Simulation summary

formula, space group, functional, remark, formation energy per atom [eV atom⁻¹]
orthorhombic Y2SSe2, Immm, DFT-PBEsol, -, -1.96
tetragonal AgAlSiS4, I-4, TPSS, doubtful: it includes the strain energy of another functional's geometry, -0.71